crystal & case & functional & remark & result \\
\hline
Mo(110)-(2×1) with 0.5 ML of O in threefold hollow sites & Zr atom (bonded to 4 N, and to 2 O of the surface) of intact adsorbed Zr(NMe2)4, θ = 0.89 nm⁻² & RPBE ΔSCF on r2SCAN+rVV10 geometries & its lab check passed, but had no case like this; partly dissociated, with a bond stretched by over 18%; its calibration, in a metal, may not carry over; less sure for a transition metal in a compound & E_B(Zr 3d5/2) (E_F = 0, calibrated to one experimental line) 180.65 eV \\
H atom adsorbed on Rh(111) at a B precoverage of 23.5 nm⁻² & 1.57 nm² surface supercell & rev-vdW-DF2 & this method missed its lab check on clean surfaces; the layer has a lower arrangement that the search missed; the search may have missed a lower arrangement of the layer; the clean surface's cell may differ in width & change in E_ads with respect to the pristine surface (positive = less strongly bound) -0.15 eV \\
decomposition of adsorbed IrF to Ir and F adatoms on Ir(211) precovered with 5.5 × 10¹⁴ H atoms/cm² & 1.09 nm² surface supercell & r2SCAN+rVV10//rev-vdW-DF2 & the same calculation in rev-vdW-DF2 missed its lab check on clean surfaces' barriers & intrinsic activation energy of the surface step, from the adsorbed reactant 1.02 eV; reverse activation energy relative to the separately adsorbed products 0.22 eV; coverage-induced shift of the transition-state energy from its clean-surface value, both relative to the gas phase 0.84 eV \\
clean (0001) facet of Ru & reaction EtI → C2H4* + I* + H* (in which further bonds part too; EtI = iodoethane), 1.01 nm² supercell, gas pressure 10 Pa & transition-state theory on optB88-vdW//r2SCAN+rVV10 & r2SCAN+rVV10 missed its lab check on sticking probabilities; a lower path may exist; a structure isn't fully relaxed; its electronic state is in doubt; other bonds change too & log10 of the site-normalized net reaction rate in s⁻¹ at 150 °C, with competing channels neglected 4.3; log10 of the site-normalized net reaction rate in s⁻¹ at 250 °C, with competing channels neglected 4.3; log10 of the site-normalized net reaction rate in s⁻¹ at 350 °C, with competing channels neglected 4.2; log10 of the site-normalized net reaction rate in s⁻¹ at 450 °C, with competing channels neglected 4.2 \\
gaseous CoH2Cl & name: chlorodihydridocobalt & ωB97X-D3(BJ) & a ground state's spin is unsure; a species has a lower, rearranged form & E_ZPE 0.407 eV \\
Si(100)-(2×1):Cl with one Cl on each dimer atom & etch step Cl2(g) → Cl (held as an anion, near the surface but with no covalent bond to it) + Cl (on the site's own Si and its neighbour Si), with the surface's Si-Si (the named bond) parted (the first reaction of Cl2 near the Si-Si dimer bond of (*Ge)(*Si)(*SiCl)SiCl; Ge in place of one of the site's Si neighbours), surface unit cell of 1.18 nm² & RPBE//r2SCAN+rVV10 & r2SCAN+rVV10 missed its lab check on barriers; another bond may react more easily & energy barrier from the adsorbed state 1.16 eV; apparent activation barrier relative to the separated reactants 1.27 eV; energy barrier for the back reaction 0.46 eV; overall activation energy, taken as the largest climb from any state to a later one 1.27 eV \\
Ta(NMe2)5 adsorbed on amorphous InGaZnO4 with 6.9 OH per nm² & molecular adsorption, coverage 0.86 nm⁻² & rev-vdW-DF2//r2SCAN+rVV10 & not checked against measurements; one small patch, and a learned potential made the glass; the surface is metastable, as it has a lower form; at best metastable, as a reacted form is lower in r2SCAN+rVV10 & adsorption energy, defined as E(adsorbate/surface) − E(surface) − E(free adsorbate) -1.51 eV \\
OH-terminated amorphous SiO2 (4.1 OH nm⁻²) & reaction O-[C3H9Si]* + Si2Cl6 → O-Si(SiCl3)Cl2* + [C3H9Si]Cl at a full inhibitor layer of (dimethylamino)trimethylsilane (bound by SiMe3(NMe2) + H* → SiC3H9* + C2H7N; 2.8 per nm²), less one molecule per cell,, 1.45 nm² supercell, gas pressure 10 Pa & transition-state theory on HSE06-D3(BJ)//r2SCAN+rVV10 & not checked against measurements; a higher saddle may lie on the way; one patch of a glass that a learned potential made; the slab has a lower form; with estimated vibrations & log10 k_fwd (k_fwd in s⁻¹, adsorbed reactant) at 400 °C -7.3 \\
sapphire (aluminum oxide) & P at the O position, M_tot = 0 μ_B at q = +3, M_tot = 1 μ_B at q = +2, metastable state at q = +3 & r²SCAN & it has rearranged away from the named sites; one charge is never the lowest (negative U) & generalized coordinate change ΔQ, charge states +3/+2 3.50 amu^½ Å; maximum ionic displacement between the +3 and +2 charge states 0.46 angstrom \\
the gas-phase ion-pair formation e⁻ + TeMe(vinyl) → Te(vinyl)⁻ + CH3⁺ + e⁻ & - & ωB97M-V//ωB97X-D3(BJ) & not checked against measurements & minimum energy thermochemically required for the reaction at 0 K 10.04 eV \\
clean (100)-oriented TiN surface & surface Ti atom (bonded to 5 N, and to Pt of the adsorbate; 0.2 Å above the adsorbate-free surface's top heavy atom) beside intact adsorbed Pt(MeCp)Me3, θ = 0.86 nm⁻² & r2SCAN ΔSCF on r2SCAN+rVV10 geometries & its lab check passed, but had no case like this; partly dissociated, with a bond stretched by over 18% & Ti 2p3/2 CLS relative to the substrate component 0.72 eV; initial-state component of the Ti 2p3/2 binding energy shift with respect to the substrate line 0.61 eV; Ti 2p3/2 XPS shift due to final-state effects, measured from the substrate's own peak 0.11 eV \\
amorphous phase of In-Ga-Zn-O with 3:1:1 cation stoichiometry & O atom (of a hydroxyl; neighbours In at 2.16 Å (which has 5 O), In at 2.27 Å (6 O); H at 0.980 Å; 0.98 Å from the defect) at interstitial H (charge -1; as a hydroxyl; nearest metals In at 2.7 Å, In at 2.7 Å, In at 2.9 Å, In at 3.0 Å and Ga at 3.0 Å) & r2SCAN ΔSCF & a learned potential made the glass; metals trap two of the electrons, and in HSE06 such forms are almost never as stable as charge +1; without the cell's charged background, about 0.2 eV higher per unit of positive charge & O 1s XPS binding energy shift vs. the mean over O atoms in the defect-free film 1.21 eV \\
Pca2_1 ZrO2 (111) slab in vacuum (10 cation layers) & polar axis along c, clean surfaces & one-shot HSE06 on r2SCAN+rVV10 orbitals and geometries & not checked against measurements & relative energy of the parent bulk polymorph, referenced to bulk monoclinic P21/c 62.4 meV per cation \\
[Cu(CO3)(H2O)4] species in an aqueous medium & distorted octahedral, doublet, ligand bound by 2 O; ligand, in any protonation state: carbonate & ωB97M-V/SMD//B3LYP-D4 with no outer waters & - & lowest Wiberg bond order from Cu to the ligand's O 0.27; highest Wiberg bond order from Cu to the ligand's O 0.28; minimum Cu–water Wiberg bond order 0.06; highest Wiberg bond index (WBI) between Cu and a coordinated water molecule 0.14 \\
the gas-phase dissociative electron attachment e⁻ + MoOClBr → MoClBr⁻ + O & - & CCSD(T)//ωB97X-D3(BJ) & not checked against measurements; a large triples correction & minimum energy thermochemically required for the reaction at 0 K 4.22 eV \\
gaseous NbF & name: niobium monofluoride & binary-encounter-Bethe (BEB) theory on Hartree-Fock orbitals with an ωB97M-V threshold & not checked against measurements; Hartree-Fock's electronic state may differ from DFT's & peak total electron-impact ionisation cross-section 6.44 Å²; electron energy at which the ionization cross section peaks 70 eV \\
clean (001)-oriented C54 TiSi2 surface & surface Ti atom (bonded to 8 Si, and to C of the adsorbate; 0.1 Å above the adsorbate-free surface's top heavy atom) beside intact adsorbed MgCp2, θ = 0.64 nm⁻² & r2SCAN ΔSCF on r2SCAN+rVV10 geometries & its lab check passed, but had no case like this; the thin slab distorts; the surface is metastable, as it has a lower form; partly dissociated, with a bond stretched by over 18%; its calibration, in a metal, may not carry over & E_B(Ti 2p3/2) (E_F = 0, calibrated to one experimental line) 454.08 eV \\
ligand-exchange equilibrium [TiO(HPO4)(H2O)4] + H3PO4 ⇌ [TiO(H2PO4)2(H2O)3] + H2O in water & ligand, in any protonation state: phosphate & PBE0-D3(BJ)/SMD//B3LYP-D4 with 12 explicit outer waters & not checked against measurements, and ωB97M-V/SMD's mean absolute error on binding constants is 1.8 log units & logarithm of the equilibrium constant (log_10 K) at 25 °C 2.7 \\
wurtzite GaN with 8.33% Sc on the cation sublattice & (0001) epitaxial film, biaxial strain of -1%, alloy modelled by one Ga44Sc4N48 SQS, spatially uniform P reversal passing through hexagonal BN-like layers & r²SCAN & - & P_s = ΔP/2 along the c axis 133.9 μC cm⁻² \\
O-covered Al(111) at a coverage of 7.3 O atoms/nm², starting from the clean surface & surface unit cell of 0.83 nm² & r2SCAN+rVV10 & - & mean net atomic charge (Bader) before modification, surface Al that gains 1 added O neighbors 0.01 e; mean QTAIM (Bader) atomic charge of surface Al in the modified surface, 1 added O attached 0.64 e; mean interatomic distance, prior to modification, along the Al–Al back bonds that stay intact, for surface Al binding 1 added O 2.833 angstrom; ⟨d(Al–Al)⟩ of the intact back bonds after modification for surface Al bonded to 1 of the added O atoms 2.809 angstrom \\
the aqueous cleavage of the Si-N bond of Si(NH2)(OH)2-NHSiH3 (a cluster model of silicon nitride) by acid hydrolysis with H3O⁺ & 3 further explicit waters, etchant at 1 mol/L, associative path & ωB97M-V/SMD//B3LYP-D4 & this method missed its lab check & E_el(reactant complex) − E_el(separated reactants) -87.6 kJ/mol; electronic energy of TS1 (Si–O bond formation) relative to the isolated reactants -69.3 kJ/mol; electronic energy of formation of the first intermediate (adduct) from the isolated reactants -93.1 kJ/mol; electronic energy of TS2 (H transfer) relative to the separated reactants -79.7 kJ/mol; electronic energy of the second intermediate (adduct) relative to the isolated reactants -81.8 kJ/mol; third-step (H transfer) transition-state electronic energy relative to the reactants at infinite separation -77.0 kJ/mol \\
amorphous SiO2 with one OH group to six Si (modelled as Si36O75H6) & one CH4 molecule, at one cell's bottleneck, in a ring of 10 Si and 10 O atoms, centred 0.72 Å from the nearest atom of the undisturbed glass, closest contact H to H 1.77 Å & r2SCAN+rVV10 & not checked against measurements; the glass is a bond-switching model & bottleneck energy of the easiest permeation path through the glass, relative to the permeant in vacuum 2.10 eV; diffusion energy barrier ΔE_diff (top of the easiest pathway through the glass, with the lowest-energy site as zero) 2.41 eV; zero-point contribution to the permeation barrier 0.14 eV \\
(0001) surface of β-Si3N4 bearing 6.0 NH2 and 6.0 NH per square nanometer & band of the symmetric C-H stretch of CH3 bonded to Si (one mode per cell) at the reacting site after the step N-H* + SiMe2(NMe2)2 → N-SiMe(NMe2)2* + CH4, 1.5 nm² supercell & r2SCAN+rVV10 & such values missed their lab check in r2SCAN+rVV10; the product may have lower forms & vibrational frequency in the harmonic approximation 3005 cm⁻¹; Morse-estimated fundamental ν_01 2876 cm⁻¹; harmonic wavenumber after deuteration (H → D) 2159 cm⁻¹ \\
reaction Mo(N(CH3)2)4* → Mo(CH3NCH2)(N(CH3)2)3* + H* on Si-terminated tetragonal MoSi2(112) precovered with 15.7 Si per nm² & 1.65 nm² surface supercell & harmonic transition-state theory on rev-vdW-DF2 & this method missed its lab check on clean surfaces' barriers; the surface itself rearranges; the layer rearranges into a lower form than its reference; an adsorbed state may be short-lived; the barrier may be too high, as the path starts above the reactants' lowest state; the search may have missed a lower arrangement of the layer; the layer is metastable; may be too fast, as any rise to the separated fragments isn't counted & log10 of the rate constant of the forward reaction in s⁻¹ at 200 °C 0.4; log10 of the rate constant of the forward reaction in s⁻¹ at 300 °C 2.6; log10 of the rate constant of the forward reaction in s⁻¹ at 400 °C 4.1 \\